## amorphous In-Ga oxide (In:Ga = 1:5), O atom (bonded to 1 In and 2 Ga at 1.82 to 2.16 Å), defect-free, quenched sample 7
HSE06 on r2SCAN geometries results
remark: such values missed their lab check; a learned potential made the glass
nuclear quadrupole coupling constant C_Q of ¹⁷O: 5.98 MHz